When the gas-phase dissociative electron attachment e⁻ + TaCl4(SMe) → TaCl4⁻ + SMe is calculated with B2GP-PLYP-D3(BJ)//ωB97X-D3(BJ) (remark: not checked against measurements; a ground state's spin is unsure), the thermochemical threshold energy at 0 K is 1.19 eV.

When CH3 adsorbed on Mo(110) precovered with 2.3 (Cp) per nm² (1.75 nm² cell) is calculated with RPBE//rev-vdW-DF2 (remark: the same calculation in rev-vdW-DF2 missed its lab check on clean surfaces; the clean surface's cell may differ in width), the change in adsorption energy from the clean surface (positive if weaker) is 0.26 eV.

When the etch step (*Ge)(*GeH)2GeH + HF(g) + NH3(g) → (*Ge)(*GeH)2GeF + H2(g) + NH3(g) (HF replacing H, with NH3 as the proton's relay) on Ge(110), with one H on each top Ge atom (1.36 nm² cell) is calculated with r2SCAN+rVV10, the zero-point correction to the activation barrier (from the adsorbed state) is -0.09 eV, the zero-point correction to the transition-state energy (relative to the separated reactants) is 0.06 eV, the zero-point correction to the co-adsorption energy of both molecules before reaction is 0.15 eV and the zero-point correction to the reaction energy (from the separated reactants to the separated products) is -0.12 eV.

We ran HISS on B in an interstitial position in baddeleyite-type HfO2 (net spin 1 μB at charge -2 and 0 μB at charge -3, in a metastable form at charge -2) (remark: one charge is never the lowest (negative U); such values missed their lab check) and found that its relaxation energy (charge -2, from the geometry of charge -3) is 0.97 eV, its Huang Rhys factor (charge -2, from the geometry of charge -3) is 29, its effective phonon energy (charge -2, along the -2/-3 configuration coordinate) is 27 meV, its relaxation energy (charge -3, from the geometry of charge -2) is 0.97 eV, its Huang Rhys factor (charge -3, from the geometry of charge -2) is 27 and its effective phonon energy (charge -3, along the -2/-3 configuration coordinate) is 29 meV.

When the surface reaction CH3C(O)CHC(CH2)O_ads → CH3CCHC(CH2)O_ads + O_ads on CoAl(110), Al/Co termination is calculated with harmonic transition-state theory on RPBE//rev-vdW-DF2 (remark: the program warned about an electronic state), the log10 of the forward rate constant in s⁻¹ (200 °C) is 3.9, the log10 of the forward rate constant in s⁻¹ (300 °C) is 5.5, the log10 of the forward rate constant in s⁻¹ (400 °C) is 6.7 and the log10 of the backward rate constant in s⁻¹ (300 °C, per site at unit coverages) is 3.1.

We ran r2SCAN + Boltzmann transport with a constant mean free path on Au1 Ga1 Mg1 (P-62m) (r2SCAN structure) (remark: not checked against measurements) and found that its transverse orbital magnetoresistance Δρ/ρ (averaged over three axes, with field times mean free path at 100 T nm) is 2.4 %, its transverse orbital magnetoresistance Δρ/ρ (averaged over three axes, with field times mean free path at 1000 T nm) is 52 %, its longitudinal orbital magnetoresistance Δρ/ρ (averaged over three axes, with field times mean free path at 100 T nm) is 1.2 % and its longitudinal orbital magnetoresistance Δρ/ρ (averaged over three axes, with field times mean free path at 1000 T nm) is 17 %.

When interstitial Ag diffusion in beta-Si3N4 (path: the lowest for long-range travel along one line, charge 0) is calculated with HSE06 (remark: the supercell may bias an open shell's anisotropy; not checked against measurements), the lowest principal value of the saddle's elastic dipole less the ground state's orientation average (positive if it expands the crystal) is -0.6 eV, the middle principal value of the saddle's elastic dipole less the ground state's orientation average (positive if it expands the crystal) is 0.3 eV and the highest principal value of the saddle's elastic dipole less the ground state's orientation average (positive if it expands the crystal) is 0.3 eV.

We ran HSE06 on r2SCAN geometries on an In atom (bonded to 6 O; 3.78 Å from the defect) at an O vacancy holding one H (charge +1; as H on metal; the missing O was bonded to 1 In, 2 Ga and 1 Zn; nearest metals Ga at 1.8 Å, In at 2.0 Å, Ga at 2.5 Å, Zn at 2.6 Å and Ga at 3.7 Å) in amorphous InGaZnO_x (In/Ga/Zn molar ratio 1/2/1) (remark: such values missed their lab check, which had only other elements; a learned potential made the glass) and found that its quadrupole coupling C_Q of ¹¹⁵In is -437 MHz.

We ran PBEsol + Boltzmann transport with a constant relaxation time on Sb2 Zr1 (Pnnm) (r2SCAN structure, axes c < a < b) (remark: the same calculation in r2SCAN missed its lab check on Hall coefficients for a constant mean free path; the mean Hall coefficient's sign depends on the scattering that is assumed; so anisotropic that a polycrystal's value can lie far from the mean) and found that its ordinary weak-field Hall coefficient at 295 K (negative if electron-like) (field along a) is -19.3 ×10⁻¹⁰ m³/C, its ordinary weak-field Hall coefficient at 295 K (negative if electron-like) (field along b) is -12.4 ×10⁻¹⁰ m³/C, its ordinary weak-field Hall coefficient at 295 K (negative if electron-like) (field along c) is -51.0 ×10⁻¹⁰ m³/C and its ordinary weak-field Hall coefficient at 295 K (negative if electron-like) (averaged over directions) is -27.6 ×10⁻¹⁰ m³/C.

We ran r2SCAN+rVV10 on tetragonal (P4mm) BaTiO3(001) sandwiched between short-circuited Pd(001) electrodes (17 cation planes thick, ending in TiO2, fcc Pd strained to fit the film, abrupt single-domain model) (remark: this method missed its lab check; carriers spilled into the film in r2SCAN+rVV10, so barriers and fields reflect a pinned band edge, not the interface; includes any change in the interface's bonding) and found that its change in the electron barrier on polarization switching (pointing away from the electrode minus toward it) is 0.65 eV, its change in the electron barrier on polarization switching (pointing away from the electrode minus toward it, scaled to a thick film) is 0.89 eV and its effective screening length is 0.115 Å.

When one H2 molecule in InGaZnO4 with an amorphous structure (at one cell's bottleneck, in a ring of 2 Ga, 1 In, 1 Zn and 4 O atoms, centred 1.75 Å from the nearest atom of the undisturbed glass, closest contact H to O 1.88 Å) is calculated with transition-state theory on r2SCAN+rVV10 (remark: not checked against measurements; a learned potential made the glass; for the intact gas, which may also react with the glass; a lower path may be missing; uncertain by an order of magnitude or more; a real film may be far more permeable), the log10 of the permeability in mol/(m s Pa) (that cell's, dilute gas, 25 °C) is -45.9, the log10 of the permeability in mol/(m s Pa) (that cell's, dilute gas, 200 °C) is -34.0 and the log10 of the permeability in mol/(m s Pa) (that cell's, dilute gas, 400 °C) is -28.0.

When a substitutional C impurity at the O site adjacent to a substitutional Ge impurity at the Si site in alpha-quartz SiO2 (P3_221) (charge 0, spin 1, about C1 symmetry, nucleus: O with 1 Si at 1.60 Å and 1 Ge at 1.74 Å, 2.93 Å from the atom with the most spin) is calculated with HSE06, the isotropic ¹⁷O hyperfine coupling a is -4.98 MHz, the axial ¹⁷O hyperfine coupling b (A∥ = a + 2b) is -1.33 MHz, the quadrupole coupling eQVzz/h of ¹⁷O is -6.16 MHz, the field-gradient asymmetry η is 0.43, the net spin on the atom (in its Voronoi cell) is 0.016 electrons and the net s spin on the atom (in its PAW sphere) is 0.001 electrons.